Compound	Space group	Case	Theory	Remark	Result
hexagonal Si2Ta (0001)	-	film thickness 13.1 Å	vdW-DF2	-	density of states within about 0.2 eV of the Fermi level 0.646 states/eV per atom
ordered W0.5Mo0.5Si2 (100)	C2/m, no. 12	film thickness 15.6 Å	DFT (LDA)	-	density of states within about 0.2 eV of the Fermi level 0.312 states/eV per atom
HfZr2N3 (hafnium zirconium nitride)	P-3m1, no. 164	-	DFT (PBEsol)	-	density of states within about 0.2 eV of the Fermi level 0.301 states/eV per atom
intermetallic ScSn3 (0001)	P6_3/mmc, no. 194	film thickness 5.6 Å	DFT (PBEsol)	doubtful	density of states within about 0.2 eV of the Fermi level 0.528 states/eV per atom
inverse Heusler Mn2RuSi (110)	-	film thickness 8.1 Å	DFT (PBEsol)	doubtful	density of states within about 0.2 eV of the Fermi level 0.922 states/eV per atom; spin polarisation near the Fermi level 16.38 %; largest spin moment on one atom 2.659 μB
CsCl-type LiAg	Pm-3m	(110) surface, 6.7 Å film	PW91	-	density of states within about 0.2 eV of the Fermi level 0.287 states/eV per atom
NbS2 (niobium sulfide)	P6_3mc, no. 186	two-dimensional crystal, 2 layers thick	DFT (PBEsol)	-	density of states within about 0.2 eV of the Fermi level 0.583 states/eV per atom
intermetallic NiAl5	C2/m, no. 12	-	DFT (r2SCAN)	-	density of states within about 0.2 eV of the Fermi level 0.362 states/eV per atom